DFT results

Ca6ZrS8 [Fm-3m], absolute temperature 600 K by r2SCAN meta-GGA → cutoff frequency for 50% of the phonon heat transport in 100 nm grains 82 cm^-1, cutoff frequency for 90% of the phonon heat transport in 100 nm grains 208 cm^-1
Sr5CaO6 [C2/m], at 600 K by r2SCAN meta-GGA → cutoff frequency for 50% of the phonon heat transport in 100 nm grains 76 cm^-1, cutoff frequency for 90% of the phonon heat transport in 100 nm grains 167 cm^-1
EuIr4In2Ge4 [I-42m], absolute temperature 600 K by r2SCAN meta-GGA → cutoff frequency for 50% of the phonon heat transport in 100 nm grains 49 cm^-1, cutoff frequency for 90% of the phonon heat transport in 100 nm grains 111 cm^-1
BaZnPF [P4/nmm], absolute temperature 300 K by r2SCAN meta-GGA → cutoff frequency for 50% of the phonon heat transport in 100 nm grains 65 cm^-1, cutoff frequency for 90% of the phonon heat transport in 100 nm grains 190 cm^-1
ScInTe3 [Cmc21], at 300 K by r2SCAN+rVV10 → cutoff frequency for 50% of the phonon heat transport in 100 nm grains 38 cm^-1, cutoff frequency for 90% of the phonon heat transport in 100 nm grains 78 cm^-1
NiRhF6 [R-3], absolute temperature 600 K by r2SCAN+U → cutoff frequency for 50% of the phonon heat transport in 100 nm grains 76 cm^-1, cutoff frequency for 90% of the phonon heat transport in 100 nm grains 198 cm^-1
IrSF [R3m], absolute temperature 600 K by r2SCAN+rVV10 → cutoff frequency for 50% of the phonon heat transport in 100 nm grains 77 cm^-1, cutoff frequency for 90% of the phonon heat transport in 100 nm grains 137 cm^-1
CrTiMoO6 [P4_2nm], absolute temperature 300 K by r2SCAN+U → cutoff frequency for 50% of the phonon heat transport in 100 nm grains 127 cm^-1, cutoff frequency for 90% of the phonon heat transport in 100 nm grains 292 cm^-1